When Sc$_4$AsSe$_3$ in I4/mmm is calculated with r2SCAN+D3(BJ)+SOC, the mean atomic volume is 20.0 A^3/atom.
We ran HSE on Ti2ZrMoTe8 in P2/m and found that its net magnetization is 0.20 μB/atom.